DFT results

RPBE ΔSCF on r2SCAN+rVV10 geometries predicts that a surface Co atom (bonded to 9 Co, and to W of the adsorbate; 0.2 Å below the adsorbate-free surface's top heavy atom) beside reacted WCl6 (split into Cl4W (on Co) and 2 × Cl (on Co)) on clean Co(0001) (coverage 1.19 per nm²) (remark: its lab check passed, but had no case like this; its calibration, in a metal, may not carry over; other products may be lower; about the mean of a spin-split line) has a Co 2p3/2 binding energy (referenced to the Fermi level, calibrated to one measured line) of 778.63 eV.